DFT results

Task: estimate the r2SCAN result for AuCu4 (space group Immm).
Answer: a-axis length 2.674 Å, length of lattice vector b 3.539 Å, c lattice constant 13.48 Å, calculated density 11.75 g/cm³, mean distance to the closest neighbouring atom 2.527 Å and shortest nearest-neighbor distance 2.490 Å

Q: What does PBEsol give for Sc$_2$Pd$_2$Sn (space group P4/mbm)?
A: The heat of formation is -0.91 eV/atom.

Q: What does SevenNet-0 (machine-learned potential) give for AlInGa10P8As4 (space group Cm)?
A: The longitudinal wave velocity of the polycrystalline aggregate is 4.993 km s⁻¹, the polycrystalline transverse sound velocity is 2.600 km s⁻¹ and the θ$_D$ from elastic constants is 308.5 K.

Q: What does N12 give for N$_{O}$ (4-fold site) in NaBiZr$_2$O$_6$ (space group R3) (1 in 18)?
A: The total spin moment m$_s$ of the cell is 1 μB and the highest spin moment of any atom is 0.595 μB.

Q: What does r2SCAN+D3(BJ)-ATM give for Zr$_3$As$_2$ (space group Pnma)?
A: The cell volume per atom is 20.0 Å³/atom.

Task: estimate the r2SCAN result for Bi$_{Sn}$ in Cu$_7$Sn (space group Fm$\bar{3}$m) (1 in 4).
Answer: a-axis length 7.455 Å, ⟨d⟩ from the doped site to its 12 NNs 2.679 Å and change in average atomic volume 1.381 %

Q: What does PBEsol give for NiAgCu$_4$Al$_2$ (space group R3m)?
A: The heat of formation is -0.16 eV/atom.

Task: estimate the optB88-vdW result for Ag$_3$AuHg$_2$O$_8$ (space group P$\bar{1}$).
Answer: average electron effective mass 1.73 m_0

Task: estimate the PBEsol result for the (110) surface of V3Au2 (space group I4/mmm) (4.3 Å film).
Answer: surface energy σ 1.87 J/m^2

Q: What does PBEsol give for Te substituting for Br in K2PtBr4 (space group P4/mmm) (1 in 16)?
A: The total spin moment m$_s$ of the cell is 1 μB.

Q: What does r2SCAN give for Rb2LiTiCl6 (space group P-3m1)?
A: The heat of formation is -2.14 eV/atom.

Task: estimate the B3PW91 result for Pb$_{Bi}$ in Bi$_2$Se$_3$O$_{10}$ (space group C2/c) (1 in 4).
Answer: calculated width of the largest electronic gap close to E$_F$ 3.555 eV, calculated E$_{LUMO}$ − E$_{HOMO}$ 1.787 eV, total spin moment m$_s$ of the cell 1 μB and highest spin moment of any atom 0.305 μB

Task: estimate the HSE06 result for the (001) surface of Ta5Ru6Pt (space group Immm) (19.0 Å film).
Answer: mean density of states in a window of roughly ±0.2 eV centred on E$_F$ 0.423 states/eV per atom

Task: estimate the r2SCAN result for Ti$_{As}$ in a sheet of InAsS$_3$ (1 in 4).
Answer: a-axis length 3.687 Å, length of lattice vector b 6.389 Å, vertical distance between the top and bottom atoms 6.361 Å, ⟨d⟩ from the doped site to its 3 NNs 2.463 Å and per-atom area change ΔA/A$_0$ 0.150 %

Task: estimate the PBEsol result for Sc6Pd2Ga3Sn (space group I4mm).
Answer: mean density of states in a window of roughly ±0.4 eV centred on E$_F$ 0.723 states/eV per atom, Γ-point frequency of the computational cell's topmost phonon branch 270.0 cm-1 and ΔE$_{mix}$ vs. P4/mmm Sc$_3$PdGa$_2$ and P4/mmm Sc$_3$PdSn$_2$ 19.12 meV/atom

Q: What does HSE06 give for the (100) surface plane of Ti$_2$Bi (space group I4/mmm) (8.1 Å film)?
A: The calculated band gap is 0.00 eV.